Calculated properties

With r2SCAN+rVV10, we obtain for the Au_3 cluster on a 1T-PtSe2 monolayer (lowest heaped or upright form) a minimum Au-Au interatomic distance in the cluster of 2.55 Å, a shortest bond length to surface Se of 2.44 Å, a Q_Bader of the cluster of 0.00 e, a Hirshfeld net spin population N↑ − N↓ of the cluster of 0.0 μB and an adhesion energy relative to the free cluster frozen in its supported geometry (positive = bound) of 2.95 eV.
With RPBE ΔSCF on r2SCAN+rVV10 geometries, we obtain for an N atom (in C3H10NSi; bonded to H and Si, and to Si of the surface) of reacted SiMe3(NHSiMe3) (split into C3H9Si (on Si) and C3H10NSi (on Si)) on bare NiSi(010), in the setting Pnma, whose b is the shortest axis (coverage 0.44 per nm²) (remark: not checked against measurements; the thin slab distorts; the surface is metastable, as it has a lower form; other products may be lower) a core-level N 1s binding-energy shift (relative to N bonded to H and 2 Si in gaseous SiMe3(NHSiMe3), after adding the adsorbate-free surface's work function) of -1.25 eV.
Calculations on the reaction Fe(acac)* + F* + Hacac(g) → Fe(acac)2* + HF(g) at a top Fe atom (originally bonded to 5 F) on 5-coordinated surface site of FeF3 (01-12) (1.33 nm² cell) with r2SCAN+rVV10 (remark: not checked against measurements; a state may be metastable; crowded by its periodic images) yield a reaction energy ΔE for taking up the ligand of 0.31 eV.
With HSE06 on r2SCAN geometries, we obtain for an H atom (neighbours In at 1.90 Å (which has 4 O), In at 2.09 Å (5 O); nearest O at 2.54 and 2.65 Å) at an O vacancy holding two H (charge +2; as one H on metal and a hydroxyl; the missing O was bonded to 3 In and 1 Zn; nearest metals In at 2.2 Å, In at 2.4 Å, Zn at 2.5 Å, In at 3.1 Å and In at 3.2 Å) in non-crystalline In–Ga–Zn oxide with [In]:[Ga]:[Zn] = 1:3:6 (remark: such values missed their lab check, which had only other elements; a learned potential made the glass) a ²H quadrupole coupling C_Q (eQV_zz/h) of 0.034 MHz and a quadrupolar asymmetry of 0.68.
With r2SCAN+rVV10, we obtain for the reaction Bi (adatom) + Si (top layer) → Bi (top layer) + Si (adatom) (an adatom's exchange into the top layer) on clean Si(001)-2×1, strained by −1.5% in its plane (2.29 nm² cell) (remark: not checked against measurements; a structure isn't fully relaxed; its electronic state is in doubt; may be too high, as neighbouring dimers tilt alike at a saddle) an energy barrier of 1.38 eV and a reverse activation energy of 1.51 eV.
With r2SCAN meta-GGA, we obtain for an O atom (bonded to 2 Ga and 1 Zn at 1.81 to 1.94 Å) in amorphous GaZnO_x (Ga/Zn = 1/1) (defect-free, quenched sample 3) (remark: such values missed their lab check; a learned potential made the glass) an electric quadrupole coupling constant C_Q of the O-17 nucleus of -4.50 MHz and a quadrupolar asymmetry of 0.87.
Calculations on an O atom (bonded to 2 Ga and 2 Zn; 3.02 Å from the defect) at an O vacancy (charge 0; the missing O was bonded to 3 Ga; nearest metals Ga at 1.5 Å, Ga at 1.8 Å, Ga at 2.4 Å, Zn at 3.2 Å and Ga at 3.5 Å) in amorphous GaZnO_x (Ga/Zn = 5/1) with r2SCAN meta-GGA (remark: such values missed their lab check; a learned potential made the glass) yield an electric quadrupole coupling constant C_Q of the O-17 nucleus of -3.97 MHz and a quadrupolar asymmetry of 0.82.
With ωB97M-V//ωB97X-D3(BJ), we obtain for gaseous Ir(CH3N(CH3)NH)Cl2 a ground-state spin multiplicity (2S+1) of 1.
With HSE06 hybrid DFT, we obtain for a Va_Ga-O_P pair in 3C-gallium monophosphide (charge 0, spin 1, about C3v symmetry, nucleus: P with 3 Ga at 2.34 to 2.36 Å, with the most spin, mean of 3 alike) (remark: the isotropic part lacks core polarization) a smallest-magnitude principal value of the ³¹P hyperfine tensor of 170 MHz, a ³¹P principal hyperfine coupling constant (intermediate in magnitude) of 174 MHz and a largest-magnitude principal value of the ³¹P hyperfine tensor of 405 MHz.
With G0W0@ωB97X-D3(BJ)//ωB97X-D3(BJ), we obtain for gaseous GaCl(OH2) (name: aquachlorogallium) an ionization energy of occupied level 1, counted from the highest, degenerate levels grouped of 9.3 eV.
With PBEsol at r2SCAN's lattice, we obtain for Al_Si in 4H-carborundum (4H polytype, charge -1, C3v symmetry) an average Al–C bond length over 4 bonds to the defect Al of 1.975 Å.
Calculations on Sr on Hf's site next to Y on Hf's site in HfZrO4 (Pc) (polar orthorhombic phase, Hf and Zr in alternate (001) planes, charge 0, spin 1/2, about C1 symmetry, nucleus: Zr with 7 O at 2.08 to 2.30 Å, 2.11 Å from the atom with the most spin) with PBEsol on HSE06 geometries (remark: a lower, rearranged state exists; the isotropic part lacks core polarization) yield a ⁹¹Zr dipolar hyperfine term T (A∥ = a_iso + 2T) of 0.21 MHz.
Calculations on the reaction In-O + H2 → In-H + H-O of one molecule with one In-O bond in In2O3 in non-crystalline form (at one 2.24 Å bond picked as typical, with the attacked In bonded to 6 O, and the leaving O to 4 In at angles of 97°, 99° and 111° to the bond) with r2SCAN+rVV10 (remark: a learned potential made the glass; reducing the cations instead may be far more favourable) yield a ΔE_ZPE at the TS (vs. free gas + empty glass) of 0.17 eV.
Calculations on interstitial Mo in amorphous SrTiO3 (charge +5, Fermi level at mid-gap, mean over cells' lowest sites) with DD-PBE0 on r2SCAN geometries (remark: not checked against measurements; a learned potential made the glass) yield an E_sol vs. isolated Mo atom of -6.45 eV.
With r2SCAN meta-GGA, we obtain for a V_O+NH defect near the interface of monoclinic-phase HfO2(001) on amorphous SiO2 (0.7 Å into the monoclinic HfO2 from interface 1) (remark: one site in one model; this method missed its lab check) a N-H bond length, charge state 0 of 1.013 Å, a harmonic-approximation N-H stretch wavenumber ν̃ at q = 0 of 3493 1/cm, an anharmonic ν(N-H), q = 0 of 3311 1/cm, a harmonic ω(N-D) at charge state 0 of 2553 1/cm and an anharmonic N-D stretching frequency, charge state 0 of 2455 1/cm.
Calculations on gaseous ZnMe2(NH3) (name: amminedimethylzinc) with binary-encounter-Bethe (BEB) theory on G0W0 levels//ωB97X-D3(BJ) (remark: not checked against measurements) yield a total electron-impact ionization cross section Q_ion(10 eV) of 0.248 Å², a total electron-impact ionization cross section Q_ion(12 eV) of 0.795 Å², a total electron-impact ionization cross section Q_ion(15 eV) of 2.24 Å², a total electron-impact ionization cross section Q_ion(20 eV) of 4.99 Å², a total electron-impact ionization cross section Q_ion(30 eV) of 9.09 Å² and a total electron-impact ionization cross section Q_ion(50 eV) of 12.5 Å².
With RPBE//rev-vdW-DF2, we obtain for HF on the (111) surface of rhodium precovered with 11.9 fluorine atoms per nm² (1.01 nm² cell) (remark: the same calculation in rev-vdW-DF2 missed its lab check on clean surfaces; an adsorbed state may be short-lived; it binds differently on the clean surface) a ΔΔE_ads vs. clean surface (positive = weaker binding) of -0.03 eV.
With PBEsol ΔSCF on r2SCAN geometries, we obtain for a H_i-Li_Ga pair in wurtzite gallium mononitride (charge -1, atom: Li with 1 H at 1.81 Å, 3 N at 1.92 Å and 3 Ga at 2.66 Å, part of the defect) (remark: such values missed their lab check, which had only other elements) a Li 1s core-level binding energy shift relative to substitutional Li on the Ga site in charge state -2 of 0.96 eV.
With DFT (PBEsol), we obtain for diffusion of the O self-interstitial along the (210) twin boundary in monoclinic HfO2 (charge -2) (remark: the same calculation in r2SCAN missed its lab check; no finite-size charge correction; the two grains differ in potential) a migration barrier along [001] of 1.18 eV, an in-plane diffusion barrier normal to [001] of 1.85 eV and a lowest activation energy for migration along the boundary minus that in the bulk of 0.96 eV.
With PBEsol on r2SCAN geometries, we obtain for Ti_Ir in iridium(IV) oxide (No. 136) (rich limits set by the pure elements or spontaneous vacancies, ignoring other compounds) (remark: not checked against measurements) a dissolution energy of Ti from bulk Ti (Ir-rich) of -6.31 eV and a dissolution energy of Ti from bulk Ti (O-rich) of -8.96 eV.
With r2SCAN+rVV10//rev-vdW-DF2, we obtain for Hf(HCl)(NH2)CpCl adsorbed on Hf/N-terminated HfN(100) (remark: the same calculation in rev-vdW-DF2 missed its lab check; some starts fell apart, so it may be short-lived) an E_f [Hf(s)/CH4(g)/HCl(g)/NH3(g)/H2(g) references] of 0.08 eV.
Calculations on a P_In-Cd_In pair in zinc-blende indium monophosphide (charge -1) with r2SCAN meta-GGA (remark: such values missed their lab check, which had only other elements; one k-point can split like atoms by about 0.3 eV) yield an initial-state ΔBE(In 3d) vs. defect-free crystal (single atom at r = 3.6 Å from defect center) of -0.09 eV, an initial-state ΔBE(P 2p) vs. defect-free crystal (single atom at r = 3.7 Å from defect center) of -0.49 eV, an initial-state ΔBE(In 3d) vs. defect-free crystal (single atom at r = 4.0 Å from defect center) of -0.54 eV, an initial-state ΔBE(In 3d) vs. defect-free crystal (single atom at r = 4.1 Å from defect center) of -0.19 eV, an initial-state P 2p BE shift vs. pristine bulk (one atom at 4.1 Å from the defect center, lower-valued of 2 distinct environments there) of -0.58 eV and an initial-state P 2p core-level shift (CLS, binding-energy scale) from pristine bulk for one atom in the shell 4.1 Å from the defect center, higher in value of the shell's 2 site classes of -0.24 eV.
Calculations on HF2⁻-induced splitting of SiF3-OSiH3 (SiO2 model cluster) at its Si–O bond under aqueous conditions (4 further explicit waters, etchant at 1 mol/L, associative path) with ωB97M-V/SMD//B3LYP-D4 (remark: this method missed its lab check) yield a ΔGRC relative to isolated reactants (T = 25 °C) of 19.4 kJ/mol, a Gibbs free energy of the first transition state (Si-F bond formation and H transfer) relative to the separated reactants at 25 °C of 25.1 kJ/mol, a Gibbs free energy at 25 °C of adduct intermediate Int1 referenced to the infinitely separated reactants of -22.4 kJ/mol, a free energy of the second transition state (Si-F bond formation with 3 hydrogen transfers) with respect to the isolated reactants at 25 °C of -3.4 kJ/mol, a G_rel of intermediate 2 (adduct, 25 °C, reference: reactants at infinite separation) of -48.2 kJ/mol and a Gibbs free energy of TS3 (Si-O bond cleavage) relative to the separated reactants at 25 °C of -22.4 kJ/mol.
Calculations on the aqueous equilibrium [As(C3H2O4)(OH)4]⁻ + C3H4O4 ⇌ [As(C3H3O4)2(OH)4]⁻ (ligand, in any protonation state: malonate) with PBE0-D3(BJ)/SMD//B3LYP-D4 with 12 explicit outer waters (remark: not checked against measurements, and ωB97M-V/SMD's mean absolute error on binding constants is 2.5 log units) yield a log Keq at 25 °C of -3.6.
Calculations on the protolytic elimination of HCl from W(OH)3Cl3 + H2O to form W(OH)4Cl2 in the gas phase with ωB97M-V//ωB97X-D3(BJ) (remark: this method missed its lab check on transition metals' reaction enthalpies) yield a ΔH of reaction at 298 K of -9.9 kJ/mol, a Gibbs free energy change for the reaction at 100 °C and 1 bar of -8.8 kJ/mol, a Gibbs free energy change for the reaction at 200 °C and 1 bar of -8.8 kJ/mol, a Gibbs free energy change for the reaction at 300 °C and 1 bar of -8.8 kJ/mol and a Gibbs free energy change for the reaction at 400 °C and 1 bar of -9.0 kJ/mol.
With RPBE on rescaled rev-vdW-DF2 geometries, we obtain for hydrogen outdiffusion at the molybdenum (111) surface (the most weakly bound atom of an adsorbed layer of 15.5 H atoms/nm² (8 per cell), with the others left on the surface, from its most stable site up to 2.15 Å deep to that on the surface) (remark: not checked against measurements; a lower route may have been missed) an energy barrier for the entire pathway, neglecting zero-point vibrational energy of 0.15 eV.
Calculations on the reaction 5 Ti(CH3)Cl3(g) + 54 SiH2I2(g) → Ti5Si3(s) + 36 SiHI3(g) + 15 SiH3Cl(g) + 11 H2(g) + 5 CH4(g) with RPBE//rev-vdW-DF2 (remark: this method missed its lab check, putting depositions too far uphill) yield an electronic reaction energy ΔEr of -0.98 eV, a free energy change of the reaction at 200 °C, 1 bar of each gas of -2.48 eV, a free energy change of the reaction at 300 °C, 1 bar of each gas of -2.82 eV and a free energy change of the reaction at 400 °C, 1 bar of each gas of -3.23 eV.
With r2SCAN meta-GGA, we obtain for an In atom (bonded to 6 O; to 5 O without the defect; 2.66 Å from the defect) at interstitial H (charge +1; as a hydroxyl; nearest metals Ga at 2.6 Å, In at 2.7 Å, In at 2.7 Å, Zn at 3.2 Å and Ga at 3.2 Å) in amorphous In-Ga-Zn oxide (In:Ga:Zn = 2:3:1) (remark: not checked against measurements; a learned potential made the glass; includes a lasting rearrangement of the glass; without the cell's charged background, about 0.2 eV higher per unit of positive charge; with the core hole its sign may differ) an initial-state In 1s core-level shift (CLS) from the mean In binding energy in the defect-free film of 0.03 eV and an initial-state In 1s core-level shift (CLS) from the same atom's binding energy in the pristine structure of 0.04 eV.
With HSE06 hybrid DFT, we obtain for a V_O–NH complex near the a-Al2O3/β-Ga2O3(-201) interface (1.1 Å into the amorphous Al2O3 from interface 1) (remark: one site in one model; a lower structure may be missing; not checked against measurements) a passivation reaction energy (negative if exothermic) exchanging atoms with N2 molecules and H2 molecules (Fermi level at mid-gap of β-Ga2O3) of -0.69 eV and a passivation reaction energy (negative if exothermic) from NH3, releasing H2 (Fermi level at mid-gap of β-Ga2O3) of 0.42 eV.
Calculations on an AlInSeTe2 monolayer of the α-In2Se3 structure type, stacked Te-Al-Se-In-Te upward from the bottom (the polar form is the one with its fourfold metal below, in a form with the polarity reversed, on its own relaxed lattice) with DFT (PBEsol) (remark: not checked against measurements; the gap closes away from the polar form, so it's sensitive to the k-mesh) yield a ΔE_tot w.r.t. the polar polymorph of 94.11 meV per 5-atom cell.
With LC-ωPBE-D3(BJ)/SMD//B3LYP-D4, we obtain for the rupture of the Si–F bond on acid (H3O⁺) hydrolysis of Si(OH)3-F in water (6 further explicit waters, etchant at 1 mol/L, associative path) (remark: this method missed its lab check; probably too high, as the hydronium must stay beside the bond) an activation free energy at 25 °C (largest rise from the reactants or any earlier minimum) of 76.7 kJ/mol and a log10 of the Eyring rate constant per bond (s⁻¹) at 25 °C and 1 M etchant of -0.6.
With PBEsol ΔSCF on r2SCAN+rVV10 geometries, we obtain for an Al atom (in CH3AlCl; bonded to C and Cl, and to 2 Si of the surface) of reacted AlMe2Cl (split into CH3AlCl (on Si) and CH3 (on Si)) on clean Si(111)(2×2), adatom–rest-atom model (coverage 0.65 per nm²) (remark: not checked against measurements; the real surface's full reconstruction is left out; other products may be lower) a ΔEB(Al 2p3/2) relative to gaseous Me2AlCl (reference Al bound to 2 C and Cl) of -2.21 eV.